| Formula | Symmetry | Method | Remark | net magnetization [μB/atom] |
|---|---|---|---|---|
| Ba₂(BO₃)(NO₃) | Pmmn | r²SCAN | - | 0.00 |
| Ni₂ScSbO₆ | R3 | r2SCAN+U | - | 0.00 |
| HfMn2B4 | Immm | r²SCAN | - | 0.69 |
| ScHfCu2 | Fm-3m | r²SCAN | - | 0.00 |
| double perovskite Sr₂CuTeO₆ | - | HSE | - | 0.00 |
| HT-Li₃InBr₆ | - | r2SCAN+rVV10 | - | 0.00 |
| Y₂Mn₂O₅ | C2/m | r2SCAN+U | - | 0.00 |
| ThCoNi₄ | Cmmm | r²SCAN | - | 0.42 |
| BaEu₂PtO₅ | P4/mbm | r²SCAN | - | 1.33 |
| LiSeCN | Pnma | r²SCAN | - | 0.00 |
| ThFeCo₄ | P-6m2 | r²SCAN | - | 1.38 |
| NdLuO3 | Pnma | GGA-PBE | 4f moments left out | 0.00 |
| Sr2YTaO6 | P21/c | HSE | - | 0.00 |
| BaSrZnWO₆ | I-4 | HSE | - | 0.00 |
| Cs₂Sn₂Te₃ | I2₁3 | r²SCAN | - | 0.00 |
| Tl₂CO₃·H₂O | Cm | r²SCAN | - | 0.00 |
| ZrNCl₃ | Immm | GGA-PBE | - | 0.00 |
| Ca(BH₄)₂ | P-4n2 | HSE | - | 0.00 |
| Ba3Y4O9 | R3 | r²SCAN | - | 0.00 |
| LaB₃O₆ | R3 | GGA-PBE | - | 0.00 |
| Na₂GeTeO₆ | R-3 | r²SCAN | - | 0.00 |
| Cs₂Pt₃Te₂O₁₂ | C2/m | r²SCAN | - | 0.00 |
| ordered NbI₂.₂₅Cl₀.₇₅ | P1 | r2SCAN+D4 | - | 0.00 |
| RuCdSn4 | I4/mcm | r²SCAN | - | 0.00 |